crystal & case & functional & remark & isotropic ²⁹Si hyperfine coupling a [MHz] & axial ²⁹Si hyperfine coupling b (A∥ = a + 2b) [MHz] \\
\hline
elemental silicon (Si) & Zn(Si)-V(Si) pair, charge -2, spin 1, about C3v symmetry, nucleus: Si with 4 Si at 2.36 to 2.37 Å, 3.99 Å from the atom with the most spin, mean of 3 alike & DD-PBE0 on HSE06 geometries & the isotropic part lacks core polarization & -10.2 & -1.50 \\